First-principles data

r²SCAN+rVV10 predicts that the etch step *In + *OH + HBr(g) → *In-Br + H2O(g) (HBr turning OH into H2O) on bixbyite In2O3(111) hydroxylated with 3.4 bridging OH nm⁻² (1.78 nm² surface cell) has a vacuum-aligned HOMO level of the starting slab of -5.78 eV, a vacuum-aligned LUMO level of the starting slab of -4.04 eV, a highest occupied energy level of the slab relative to vacuum after the reaction step and removal of any gaseous product of -6.04 eV and a lowest unoccupied eigenvalue of the reacted slab, referenced to the vacuum level, with no gas-phase products present of -4.32 eV.

r²SCAN+rVV10 predicts that the reaction O-H* + InMe3 → O-InMe2* + CH4 (first ligand exchange) on Si(111), with one OH on each top Si atom (1.15 nm² supercell) (remark: its k-points omit Γ, so the gap may be too wide) has a vacuum-referenced highest occupied level of the unreacted slab of -4.56 eV, an E_LUMO − E_vac of the slab before reaction of -3.25 eV and a highest occupied level of the slab relative to the vacuum level after the reaction and removal of any gaseous product of -4.46 eV.